DFT results

crystal & space group & functional & remark & result \\
\hline
Rh₂Au₃Zn₄ & P3̄m1 & r²SCAN & - & ρλ product along the least favorable axis 23.4 ×10⁻¹⁶ Ω m² \\
Rb₃CeTb₃Se₈ & R3̄m & HSE06 & 4f levels left out & calculated E_gap 1.96 eV \\
CaPdScO₄ & C2/c & r²SCAN & - & total magnetic moment per atom 0.00 μB per atom \\
BaGa2Sn2 & I4/mmm & r²SCAN & - & density of states at the Fermi level with spin-orbit coupling 0.32 per eV per atom \\